DFT-PBEsol run on calcium orthostannate (Pbam), (010)-oriented surface, 14.5 Å film finished: mean distance to the nearest neighbour = 2.137 Å, distance between the film's outermost nuclei = 13.28 Å, shortest distance between two atoms = 2.028 Å
revTPSS run on CsCNS (Pnma), (100)-oriented surface, 15.9 Å film finished: ionization potential = 5.57 eV
DFT-PBE run on FeCoNiAl (P4mm) finished: net magnetic moment = 1.11 μB per atom
DFT-HSE06 run on CdMnCl4 (P2/m) finished: largest spin moment on one atom = 4.579 μB